DFT results

DFT-PBEsol gives the band of the Si-O stretch of O bonded to Hf and Si (one mode per cell) at the reacting site after the step O-H* + HfCp2Me2 → O-Hf(C5H5)2Me* + CH4 on α-cristobalite SiO2(101) slab bearing 4.9 single silanols (≡Si-OH) per square nanometer of surface (in-plane cell area of 1.6 nm²) (remark: not checked against measurements; the product may have lower forms; rough, from few k-points) an in-plane IR intensity per cell (x + y) of 57 km/mol.